Crystal & Space group & System & Theory & Remark & Result \\
\hline
perovskite (SrTiO$_{3}$)_8 containing 2 Sr-site Na and 2 Ti-site Nb & - & one SQS supercell relaxed to zero stress, P1 symmetry, pseudocubic a ≤ b ≤ c & r2SCAN+rVV10 & not checked against measurements; functionals give different space groups & cell parameter a 3.903 angstrom; b 3.905 angstrom; unit-cell dimension c 3.912 angstrom; cell volume divided by the number of formula units 59.62 Å³; average bond angle at the anions bridging octahedra 167.3 °; maximum angular distortion of the unit cell from 90° 0.1 ° \\
beta-Ga$_{2}$O$_{3}$ & C2/m, #12 & H$_{\mathrm{i}}$-Li$_{\mathrm{Ga}}$ complex, charge +1, spin 1, on the Ga site with 4 O at a mean 1.84 Å, about Cs symmetry, nucleus: O with 1 Li at 1.88 Å and 2 Ga at 1.89 to 2.00 Å, with the most spin, mean of 2 alike & r2SCAN on HSE06 geometries & in a test radical the isotropic part was over 25% off the all-electron value & isotropic ¹⁷O HFCC -51.2 MHz; axial component of the ¹⁷O hyperfine tensor, (A∥ − A$_{iso}$)/2 -56.3 MHz \\
low-density a-InGaZnO$_{4}$ (ρ = 5.24 g/cm³) & - & O atom (of a hydroxyl; neighbours Zn at 2.11 Å (which has 4 O), In at 2.28 Å (6 O), In at 2.37 Å (6 O); H at 0.975 Å; 0.97 Å from the defect) at interstitial H (charge +1; as a hydroxyl; nearest metals Zn at 2.5 Å, Zn at 2.5 Å, In at 2.8 Å, In at 2.8 Å and Ga at 2.9 Å), 1 eV broadening, energies calibrated against the measured ZnO peak & r2SCAN with half a core hole & not checked against measurements; a learned potential made the glass; includes a lasting rearrangement of the glass & O K-edge σ$_{abs}$ at peak 1 of 2 1.08 Mb; absolute height of the 2nd of 2 peaks in the oxygen K-edge absorption spectrum 1.45 Mb \\
4H-SiC & P63mc & Ti on Si's site next to interstitial O, 4H polytype, charge +1, Cs symmetry, local vibrational mode: the highest of 2, mainly a stretch of C-O & PBEsol at r2SCAN's lattice & - & harmonic vibrational wavenumber 1182 cm⁻¹ \\
bare Al(111) & - & ordered monolayer of the thiol C11H24OS (R-SH → RS* + ½ H2, R = 11-hydroxyundecyl), 4.84 molecules per nm², 1 per cell & r2SCAN+rVV10 on rev-vdW-DF2 geometries & this kind of calculation missed its lab check; such changes were mostly too negative; a thicker slab binds a little more weakly & ΔΦ -0.82 eV \\
orthorhombic (Pca2_1) Hf$_{0.5}$Zr$_{0.5}$O$_{2}$(001) ferroelectric capacitor with N-terminated HfN(111) electrodes at zero bias & - & single-domain ordered-alloy slab with 8 cation planes, rock-salt-structured HfN strained to match it, abrupt contacts, P = 0 for cubic fluorite & HSE06 band edges on the r2SCAN+rVV10 line-up & this method missed its lab check; the electrode is strained by up to 5.3%; an electrode reconstructed; sensitive to spin & Φ$_{n}$ (P pointing away from the interface) 1.72 eV; φ$_{Bn}$ at the interface where P points from the film into the electrode 0.98 eV; hole barrier height for polarization directed away from the interface 4.00 eV; depth of the valence-band maximum below the electrode Fermi level (P toward the interface) 4.75 eV \\
h-BN & P6$_{3}$/mmc, #194 & V$_{\mathrm{N}}$-B$_{\mathrm{N}}$ complex, at the measured lattice, charge 0, spin 1/2, about Cs symmetry, nucleus: B with 2 N at 1.44 to 1.47 Å and 1 B at 1.63 Å, 1.63 Å from the atom with the most spin & r2SCAN on HSE06 geometries & in a test radical the isotropic part was over 25% off the all-electron value & isotropic ¹¹B hyperfine coupling constant -12.5 MHz; A$_{dip}$(¹¹B) (A∥ = A$_{iso}$ + 2A_dip) 3.10 MHz \\
cubic GaAs & - & Ga$_{\mathrm{As}}$-Ga$_{\mathrm{As}}$ complex, charge 0, spin 1, about Cs symmetry, nucleus: Ga with 3 As at 2.44 to 2.52 Å and 1 Ga at 2.56 Å, 2.56 Å from the atom with the most spin, mean of 2 alike & PBEsol on HSE06 geometries & the ground state is unsure; not a gapped ground state in this method & atomic spin population (Voronoi partitioning) 0.028 electrons \\
Si$_{2}$Cl$_{6}$* → SiCl$_{2}$SiCl$_{3}$* + Cl* on the Si-terminated NiSi$_{2}$(111) surface with 5.2 CH$_{2}$CHCH$_{2}$/nm² preadsorbed & - & lateral cell area: 1.15 nm² & harmonic transition-state theory on optB88-vdW//rev-vdW-DF2 & the same calculation in rev-vdW-DF2 missed its lab check on clean surfaces' barriers; the layer has a lower arrangement that the search missed; the surface itself rearranges; the search may have missed a lower arrangement of the layer; the barrier may be too low, as DFT didn't follow the whole path; may be too fast, as any rise to the separated fragments isn't counted & log₁₀ of the reaction probability per gas-surface collision at 300 °C, without blocking by the layer -15.5 \\
Ru-Al compound RuAl & Pm-3m, #221 & C_i-H_i defect pair, CsCl structure type, 108 lattice sites, pair separation 3.72 Å, no common host nearest neighbours, C with 2 Al and 4 Ru nearest neighbours, H with 2 Ru and 2 Al & PBEsol on rescaled r2SCAN geometries & not checked against measurements & binding energy E$_{b}$ (positive values indicate an attractive interaction) 0.011 eV \\
wurtzite-phase AlN in which phosphorus occupies 2.08% of the anion positions & - & Al$_{48}$PN$_{47}$ cell at zero stress, uniform ferroelectric switching through the h-BN-like structure & HSE06 on r2SCAN+rVV10 geometries & not checked against measurements & polarization reversal barrier 243.8 meV per formula unit \\
AlH$_{3}$(N(CH$_{3}$)$_{3}$)* → AlH$_{2}$(N(CH$_{3}$)$_{3}$)* + H* on Ru(0001) precovered with 11.8 F per nm² & - & lateral cell area: 1.02 nm² & rev-vdW-DF2 & this method missed its lab check on clean surfaces' barriers; an adsorbed state may be short-lived; it may split as it lands; the saddle has no imaginary mode on a rigid slab; the saddle is mainly another motion than the bond's breaking & energy barrier for the surface reaction from the adsorbed initial state 0.00 eV \\
amorphous Ga-Zn oxide (Ga:Zn = 5:1) & - & Ga atom (bonded to 4 O; to 5 O without the defect; 3.86 Å from the defect) at interstitial H (charge -1; as a hydroxyl; nearest metals Ga at 2.4 Å, Ga at 2.5 Å, Ga at 2.8 Å, Ga at 3.0 Å and Ga at 3.2 Å) & r2SCAN & not checked against measurements; a learned potential made the glass; metals trap two of the electrons; includes a lasting rearrangement of the glass; without the cell's charged background, about 0.2 eV higher per unit of positive charge; with the core hole its sign may differ & Ga 1s BE shift (initial state only) vs. mean Ga BE of the defect-free film 0.20 eV; initial-state chemical shift of the Ga 1s XPS binding energy from the same atom's defect-free value 0.32 eV \\
hydroxylated (0001) surface of α-Al$_{2}$O$_{3}$ with a bridging OH density of 15.3 nm⁻² & - & Cl atom (in ClHSi; bonded to Si; accepting an H bond from O) of the adsorbed product of the step O-H* + O-SiHCl2* → (O)2SiHCl* + HCl (earlier: SiHCl3 binds at O-H and loses Cl as HCl), adsorption density 0.73 nm⁻² & r2SCAN+rVV10 & the product may have lower forms & bond distance R(Cl–Si) 2.19 angstrom; H···A hydrogen-bond length (accepted from O) 2.10 angstrom; height h above the top non-H atom of the adsorbate-free slab 2.5 angstrom \\
the reaction SiH2Cl2* → SiHCl2* + H* on Si-terminated tetragonal WSi2(112) precovered with 9.6 CO per nm² & - & 1.24 nm² cell & harmonic transition-state theory on optB88-vdW//rev-vdW-DF2 & the same calculation in rev-vdW-DF2 missed its lab check on clean surfaces' barriers; the layer has a lower arrangement that the search missed; the surface itself rearranges; counts from the reactant's rearranged layer; the top may be too high, as its layer is in a higher form than the reactant's; the search may have missed a lower arrangement of the layer; may include a further rebuilding of the surface; the layer is metastable; only an estimate, as no saddle converged & log₁₀ of the reaction probability per gas-surface collision at 300 °C, without blocking by the layer -18.8 \\
InAlP2 (P-4m2) with Sn on 6.25% of the Al sites (6.8×10²⁰ cm⁻³) & - & ordered alloy, periodic array of neutral dopants, at the undoped r2SCAN lattice, no spin-orbit coupling & LAK on r2SCAN geometries & not checked against measurements & magnetic moment per dopant atom 1 μ_B; magnetic moment of the tin atom 0.17 μ_B; magnetic moment μ$_{NN}$ on the neighbors of Sn 0.34 μ_B \\
baddeleyite-type HfO$_{2}$ & - & Y$_{\mathrm{Hf}}$-Ta$_{\mathrm{Hf}}$ complex, charge +1, spin 1/2, about C1 symmetry, nucleus: O with 3 Hf at 2.06 to 2.17 Å, 2.6 Å from the atom with the most spin & HSE06 & - & oxygen-17 hyperfine interaction tensor eigenvalue closest to zero -0.42 MHz; intermediate-magnitude principal value of the ¹⁷O hyperfine tensor -0.54 MHz; ¹⁷O A-tensor eigenvalue of largest magnitude -51.4 MHz; core-polarization contribution to the ¹⁷O isotropic hyperfine coupling constant 14.4 MHz \\
reaction intermediate of WOF$_{4}$ + Al(CH$_{3}$)$_{2}$Cl → WOClF$_{3}$ + Al(CH$_{3}$)$_{2}$F (ligand exchange, gas phase) & - & S = 0, new bonds formed and old bonds not yet broken & ωB97X-D3(BJ) & - & separation of the aluminum and fluorine atoms between which the reaction forms a bond 1.78 angstrom; Al-F MBO (bond formed on reaction) 0.65 \\
W(110), with half a layer of O in threefold hollows (2×1) & - & O atom (in ClMoO2; bonded to Mo, and to 3 W of the surface) of reacted MoO2Cl2 (split into ClMoO2 (on W) and Cl (on W)), coverage 0.88 per nm² & r2SCAN ΔSCF on r2SCAN+rVV10 geometries & its lab check passed, but had no case like this; other products may be lower & O 1s BE (vs. E$_{F}$, one-point calibration to experiment) 530.72 eV \\
α-cristobalite SiO2(101) with 4.9 single silanols per nm² & - & loss peak (mostly the O-H stretch of weakly hydrogen-bonded OH bonded to Si; the highest in wavenumber of 3 such) in the infrared difference spectrum (after less before, reacting groups only, field normal to the surface, 20 cm-1 line width) of the step O-MoOCl3* + NH3 → O-MoOCl2(NH2)* + HCl (earlier: MoOCl4 binds at O-H and loses Cl as HCl), 1.6 nm² cell & r2SCAN+rVV10 & not checked against measurements; the product may have lower forms & loss of infrared intensity per cell, expressed as that of a single line of equal height 80 km/mol \\
wurtzite GaN & P6$_{3}$mc, #186 & Mn$_{\mathrm{Ga}}$-Mg$_{\mathrm{Ga}}$ complex, charge +1, spin 1, about Cs symmetry, nucleus: N with 1 Mn at 1.76 Å, 2 Ga at 2.02 Å and 1 Mg at 2.14 Å, 1.76 Å from the atom with the most spin & HSE06 & - & ¹⁴N isotropic hyperfine coupling constant -3.19 MHz; dipolar hyperfine coupling T of ¹⁴N (A∥ = A$_{iso}$ + 2T) -2.54 MHz; atomic spin population (Voronoi partitioning) -0.054 electrons; s-projected spin magnetization within the atom's PAW sphere -0.004 electrons; p-projected spin magnetization within the atom's PAW sphere -0.052 electrons \\
amorphous mixed oxide of indium, gallium and zinc in the atomic proportions 3:1:1 & - & In atom (bonded to 5 O; to 6 O without the defect; 2.04 Å from the defect) at an O vacancy (charge 0; the missing O was bonded to 2 In, 1 Ga and 1 Zn; nearest metals Ga at 1.4 Å, In at 2.0 Å, In at 2.2 Å, Zn at 2.6 Å and Ga at 3.2 Å) & LAK on r2SCAN geometries & such values missed their lab check, which had only other elements; a learned potential made the glass; it may ionize in a larger cell & ¹¹⁵In quadrupolar coupling constant C_Q 245 MHz \\
a-In-Ga-O (cation ratio In:Ga = 1:1) & - & Ga atom (bonded to 5 O at 1.80 to 2.10 Å), pristine structure from quench run 5 & r2SCAN with semicore states & such values missed their lab check; a learned potential made the glass & C_Q (e²qQ/h) of ⁷¹Ga -12.5 MHz \\
gas-phase reaction Mo(MeCp)(CO)(NO) + Si(OH)(CH3)(OSiH3)2 → MoH(OSi(CH3)(OSiH3)2)(MeCp)(CO)(NO) & - & second reactant: a molecular model of a silanol beside a methyl; surface modeled: a low-k organosilicate & ωB97M-V//ωB97X-D3(BJ) & not checked against measurements & ΔH‡(298 K) relative to separated reactants on the singlet surface -33.5 kJ mol⁻¹ \\
the reaction Ni(tmeda)Cl2* + AlCl2* → Ni(tmeda)Cl* + AlCl3* on Al-terminated Ni2Al3(10-11) & - & tmeda: tetramethylethylenediamine & harmonic transition-state theory on optB88-vdW//rev-vdW-DF2 & the same calculation in rev-vdW-DF2 missed its lab check on barriers & base-10 logarithm of the per-site forward rate constant in s⁻¹ at 200 °C and unit coverages 10.1; base-10 logarithm of the per-site forward rate constant in s⁻¹ at 300 °C and unit coverages 10.5; base-10 logarithm of the per-site forward rate constant in s⁻¹ at 400 °C and unit coverages 10.8; log₁₀(k_−1/s⁻¹), reverse step, per site with θ = 1 for each reacting adsorbate, T = 300 °C 4.7 \\
H-doped perovskite SrZrO$_{3}$ (2 interstitial H, 1 Sr-site vacancy in 8 formula units) & - & unstressed, most stable arrangement identified, Pm space group, pseudo-cubic notation with a ≤ b ≤ c & LDA & not checked against measurements & cell parameter a 4.020 angstrom; b 4.064 angstrom; unit-cell dimension c 4.082 angstrom; cell volume divided by the number of formula units 66.67 Å³; average bond angle at the anions bridging octahedra 153.7 °; maximum angular distortion of the unit cell from 90° 0.5 ° \\
bare TiN(100) & - & O atom (bonded to W, and to Ti of the surface) of intact adsorbed WOCl4, coverage 0.86 per nm² & r2SCAN ΔSCF on r2SCAN+rVV10 geometries & not checked against measurements & O 1s BE shift (after adding the work function of the surface without adsorbates, reference: O attached to W in WOCl$_{4}$ vapor) -5.97 eV; O 1s BE shift, initial-state part (adsorbate-free surface WF added, reference: O bonded to W in gas-phase WOCl$_{4}$) -3.17 eV; O 1s BE shift due to final-state effects, referenced to O bound to W in WOCl$_{4}$ vapor (WF of the adsorbate-free surface added to the BE) -2.80 eV \\
wurtzite AlN & - & Zn$_{\mathrm{Al}}$-Mg$_{\mathrm{Al}}$ complex, ground-state configuration in each charge state & HSE06 & the spin is unsure; not checked against measurements & hydrostatic strain-induced shift in formation energy for charge state q = +1 at ΔV/V = -1.5%, with E$_{F}$ at the valence band maximum 191 meV; hydrostatic strain-induced shift in formation energy for charge state q = +1 at ΔV/V = +1.5%, with E$_{F}$ at the valence band maximum -192 meV; strain-induced shift in formation energy under -2% in-plane biaxial strain on (001), q = +1, E$_{F}$ = E$_{VBM}$ 281 meV; strain-induced shift in formation energy under +2% in-plane biaxial strain on (001), q = +1, E$_{F}$ = E$_{VBM}$ -382 meV; formation energy at -1% strain under [100] uniaxial stress relative to the unstrained crystal, charge state +1, energetically most favourable orientation, Fermi level at the valence band maximum 22 meV; formation energy at +1% strain under [100] uniaxial stress relative to the unstrained crystal, charge state +1, energetically most favourable orientation, Fermi level at the valence band maximum -85 meV \\
reaction [Cu(Me-amd)]2(g) → 2 Cu(s) + 7/2 C(s) + 2 N2(g) + 9/2 CH4(g) & - & Me-amd: N,N'-dimethylacetamidinate & rev-vdW-DF2 & this method missed its lab check, putting depositions too far uphill & electronic energy change of the reaction, ΔE -3.66 eV; reaction free energy at 200 °C with each gas at 1 bar -7.67 eV; reaction free energy at 300 °C with each gas at 1 bar -8.40 eV; reaction free energy at 400 °C with each gas at 1 bar -9.12 eV \\
transition state for the gas-phase ligand-exchange reaction PtF$_{6}$ + SiH$_{2}$I$_{2}$ → PtF$_{5}$I + SiH$_{2}$FI & - & triplet channel, reaction step 2 of 2 & ωB97X-D3(BJ) & - & imaginary frequency ν‡ (absolute value) 117 cm⁻¹; internuclear distance R(F–I) of the additional bond between the two reactant fragments 2.34 angstrom; Mayer bond index of the additional F–I bond joining the two reactants 0.36; q$_{Hirshfeld}$ (first reactant fragment) -0.59 e; N$_{α}$ − N$_{β}$ on the first reactant fragment 0.61 \\
niobium nitride NbN & Fm-3m, #225 & (110)[1-10] shear superimposed on a constant hydrostatic tensile stress of 2 GPa, other stress components relaxed, stress and strain relative to the hydrostatic state & r2SCAN & in r2SCAN the structure is unstable, or nearly so, even before it's strained & d(Nb–N) of the most stretched bond at shear strain γ = 17.5% 2.474 angstrom; d(Nb–N) of the most stretched bond at shear strain γ = 21% 2.537 angstrom \\
amorphous mixed oxide of indium, gallium and zinc in the atomic proportions 4:1:1 & - & O atom (bonded to 4 In; 3.05 Å from the defect) at interstitial H (charge -1; as a hydroxyl; nearest metals Ga at 2.4 Å, In at 2.7 Å, In at 2.7 Å, In at 2.9 Å and In at 3.1 Å) & LAK on r2SCAN geometries & such values missed their lab check; a learned potential made the glass; metals trap two of the electrons, and in HSE06 such forms are almost never as stable as charge +1; includes a lasting rearrangement of the glass & electric quadrupole coupling constant C_Q of the O-17 nucleus 2.93 MHz \\